{"compound": "ZrGeTe", "space_group": "#129", "system": "p-type carriers", "method": "HSE06+SOC", "S (900 K, doping 1e+18 cm⁻³) [uV/K]": 2, "S (900 K, doping 1e+19 cm⁻³) [uV/K]": 2, "S (900 K, doping 1e+20 cm⁻³) [uV/K]": 2}
{"compound": "HgCu2GeTe2S2", "space_group": "#42", "system": "p-type carriers", "method": "HSE06+SOC", "S (900 K, doping 1e+18 cm⁻³) [uV/K]": -98, "S (900 K, doping 1e+19 cm⁻³) [uV/K]": 268, "S (900 K, doping 1e+20 cm⁻³) [uV/K]": 293, "S (900 K, doping 1e+21 cm⁻³) [uV/K]": 140}
{"compound": "Pd2Sb", "space_group": "Cmc21", "system": "electrons", "method": "HSE06+SOC", "S (900 K, doping 1e+21 cm⁻³) [uV/K]": 3}
{"compound": "β1-ThK2F6", "system": "p-type carriers", "method": "HSE06+SOC", "remark": "The holes are so heavy that they may hop rather than move in bands, which the calculation assumes", "S (900 K, doping 1e+18 cm⁻³) [uV/K]": 867, "S (900 K, doping 1e+19 cm⁻³) [uV/K]": 668, "S (900 K, doping 1e+20 cm⁻³) [uV/K]": 470, "S (900 K, doping 1e+21 cm⁻³) [uV/K]": 272}
{"compound": "InZnON", "space_group": "#26", "system": "p-type carriers", "method": "HSE06+SOC", "S (900 K, doping 1e+18 cm⁻³) [uV/K]": 720, "S (900 K, doping 1e+19 cm⁻³) [uV/K]": 566, "S (900 K, doping 1e+20 cm⁻³) [uV/K]": 370, "S (900 K, doping 1e+21 cm⁻³) [uV/K]": 186}